Calculated properties

At the PBE0-D3(BJ)//ωB97X-D3(BJ) (ωB97X-V for some structures) level, the entrance-channel complex of the gas-phase Ni(CO)$_{3}$ + PH$_{3}$ → NiH(PH$_{2}$)(CO)$_{3}$ oxidative addition (spin singlet) (remark: not checked against measurements) shows an enthalpy at 298 K relative to the separated reactants of -90.1 kJ/mol.

At the B3LYP-D4/C-PCM level, the first transition state in the aqueous cleavage of the Si-O bond of Si(CH3)(OH)2-OSiH3 (a cluster model of a low-k organosilicate) by F⁻ (6 further explicit waters, etchant at 1 mol/L, associative path; at this point: Si-F forms) shows a Si-O distance (bond to the leaving group) of 1.705 Å, a magnitude of the imaginary frequency of 122 cm-1, a Si-F distance (forming bond) of 2.155 Å and an angle between the forming bond and the bond to the leaving group of 172 degrees.

At the r²SCAN+rVV10 level, the band of the bend of OH bonded to Si (mixed with the motion of the slab's own bonds; Si-O stretch of OH bonded to Si; the 2nd highest in wavenumber of 3 such; one mode per cell) at the reacting site before the step O-H* + SiMe2(NMe2)2 → O-SiMe(NMe2)2* + CH4 on amorphous SiO$_{2}$ surface with 4.1 OH groups per nm² (cell area 1.5 nm²) (remark: such values missed their lab check in r2SCAN+rVV10; one small patch, and a learned potential made the glass; less sure, as it couples to atoms that were held) shows a harmonic wavenumber of 870 cm-1.

At the RPBE ΔSCF on r²SCAN+rVV10 geometries level, a surface Co atom (bonded to 9 Co, and to O and C of the adsorbate; 0.1 Å above the adsorbate-free surface's top heavy atom) beside the adsorbed product of the step OMe* → O* + CH3* (earlier: OMe is adsorbed alone) on bare (0001)-oriented cobalt surface (adsorbate coverage of 1.19 per nm²) (remark: the product may have lower forms; about the mean of a spin-split line) shows a core-level Co 2p3/2 binding-energy shift (relative to the substrate's own line) of -0.04 eV.

At the r²SCAN+rVV10 level, the reaction Ge-Ge + HCl → Ge-Cl + H-Ge of one molecule with one Ge-Ge bond in GeSe with an amorphous structure (at one representative 2.47 Å bond, attacked Ge coordinated to 2 Se and 2 Ge, leaving Ge coordinated to 2 Se and 2 Ge at 91°, 102° and 151° to that bond) (remark: barely checked against measurements; a learned potential made the glass; probably about 0.2 eV too low, to judge by coupled cluster on molecules; the highest of 2 saddles; a higher saddle may lie on the way) shows a transition-state energy (relative to the free gas and the empty glass) of 1.62 eV and an activation barrier (from the molecule's lowest state beside the bond) of 1.98 eV.

According to LDA, layered hexagonal (held flat) AlN with Ca on 8.33% of the cation sites and Ti on 8.33% of the cation sites (clamped to the wurtzite phase's (0001) plane at -3% biaxial strain, one quasi-random Al40Ca4Ti4N48 cell) (remark: not checked against measurements) has an energy relative to the wurtzite film of 579.8 meV per formula unit.

According to optB88-vdW//rev-vdW-DF2, AlI adsorbed on Al-terminated Ni2Al3(10-11) (remark: the same calculation in rev-vdW-DF2 missed its lab check on binding energies) has a harmonic free energy of adsorption at 10 Pa (200 °C) of -1.08 eV, a harmonic free energy of adsorption at 10 Pa (300 °C) of -0.83 eV and a harmonic free energy of adsorption at 10 Pa (400 °C) of -0.58 eV.

According to HISS, Ti on Ga's site next to a vacancy of O in β-Ga2O3 (C2/m) (on the Ga site with 6 O neighbours at a mean 2.00 Å and the O site with 4 Ga neighbours at a mean 2.01 Å, net spin 0 μB at charge +3 and 1 μB at charge +2) (remark: one charge is never the lowest (negative U); the pair isn't bound at some charges; such barriers missed their lab check, and real ones can be far lower) has a Marcus capture barrier (electron capture at charge +3) of 0.25 eV.